Calculated properties

[r²SCAN] rhombohedral CrV(BO3)2 [#148]: density ρ = 4.16 g cm⁻³, ΔE vs. competing phases = -2 meV per atom, cohesive energy = 6.34 eV per atom
[LDA against the same mixture] orthorhombic titanium diphosphide (TiP2) [#62], compare: mixture: ΔE_LDA vs. competing-phase mixture = -115 meV per atom
[r2SCAN+rVV10] Pb2MnTe2I2 [R-3m]: largest atom-resolved magnetic moment = 4.50 Bohr magnetons, saturation magnetization = 0.00 T, energy of the lowest non-ferromagnetic order relative to the ferromagnetic state = -2.6 meV per magnetic atom
[r²SCAN] rhombohedral NaSbTeO6 [#146]: density ρ = 4.66 g cm⁻³, cohesive energy = 3.97 eV per atom